{"compound": "H2 dissociation (H2* → 2 H*) on Ru(10-15) with 5.9 preadsorbed C2H5 per nm²", "system": "1.35 nm² of surface per periodic cell", "method": "rev-vdW-DF2", "remark": "this method missed its lab check on clean surfaces' barriers; the barrier may be too high, as the path starts above the reactants' lowest state; counts from the reactant's rearranged layer; the top may be too high, as its layer is in a higher form than the reactant's; the search may have missed a lower arrangement of the layer", "E_a,app (from the gas-phase reactant) [eV]": 0.34, "transition-state energy relative to that on the clean surface, both referenced to the gas phase [eV]": 0.84}
{"compound": "B4C", "space_group": "Cm, no. 8", "system": "As on the C site (AsC), lattice site of multiplicity 2 and Wyckoff letter a, bonded to 6 B, bond lengths averaging 1.74 Å", "method": "HSE06", "remark": "the host's gap may be too narrow; this method missed its lab check", "(1+/1-) charge transition level above the VBM [eV]": 3.12, "(1+/1-) charge transition level below the CBM [eV]": 0.68}
{"compound": "diamond cubic Si", "system": "C-Zn pair (CSi–ZnSi), total spin moment of 2 μB in the 0 charge state and 1 μB in the -1 charge state", "method": "DD-r2SCAN + one-dimensional multiphonon theory with HSE06 coupling", "remark": "the spin is unsure; from an extrapolated curve; other routes probably dominate; such values missed their lab check badly, and real capture can be far faster", "σ_n (direct multiphonon, 300 K, q = 0) [cm²]": 5.6e-23}
{"compound": "β-Ga2O3", "space_group": "C2/m, no. 12", "system": "N on the O site (NO), O site surrounded by 3 Ga atoms averaging 1.91 Å away, m_tot(q = +2) = 1 μB, m_tot(q = +1) = 0 μB, q = +1 not in its ground-state configuration", "method": "HSE06", "remark": "such energies were too low in their lab check", "photon energy of vertical emission on electron capture at charge +2, if radiative [eV]": 0.47, "vertical optical transition energy for electron ionization at q = +1 [eV]": 3.95}